DFT results

DFT-PBEsol predicts that Mg3CdSnSiO8 (space group R3m) has a crystal density of 4.927 g/cc, a ⟨d_NN⟩ of 1.890 Å, a lattice parameter a of 6.063 Å, a c lattice constant of 14.62 Å, an average distance from Mg to its 6 nearest neighbors of 2.125 Å and an average distance from Cd to its 6 nearest neighbors of 2.232 Å. DFT-PBE predicts that ReK2ICl5 (space group I4mm, No. 107) has a crystal density of 3.392 g/cc, a ⟨d_NN⟩ of 2.696 Å, a lattice parameter a of 7.289 Å, a c lattice constant of 10.48 Å, an average distance from I to the nearest atom of 2.732 Å and an average distance from Cl to the nearest atom of 2.374 Å.